crystal & space group & system & functional & result \\
\hline
BaAg2TiF8 & P2/m, #10 & +1.5% biaxial strain in the (100) plane, other dimensions held & GGA-PBEsol & lowest zone-center optical phonon frequency (negative if imaginary) 37.77 1/cm; average electronic part of the relative permittivity 2.931; n_∞ (orientational average) 1.712 \\
Mg2Zn2Se3Te & C2, #5 & on the lattice of Cd2Zn2Se3Te & r²SCAN & lowest zone-center optical phonon frequency (negative if imaginary) 73.16 1/cm \\